Within RPBE//rev-vdW-DF2, NH/Ir(111) (remark: the same calculation in rev-vdW-DF2 missed its lab check) is found to have a formation energy (against NH3(g) and H2(g)) of 0.30 eV.

Within HSE06 on r2SCAN geometries, an O atom (bonded to 2 In and 2 Zn; 3.59 Å from the defect) at an O vacancy holding two H (charge 0; as two H on metals; the missing O was bonded to 2 In and 1 Ga; nearest metals Ga at 1.8 Å, In at 2.1 Å, Zn at 3.0 Å, In at 3.2 Å and Zn at 3.4 Å) in amorphous In-Ga-Zn-O (In:Ga:Zn = 5:1:6) (remark: such values missed their lab check; a learned potential made the glass; includes a lasting rearrangement of the glass) is found to have a quadrupole coupling C_Q of ¹⁷O of -1.77 MHz.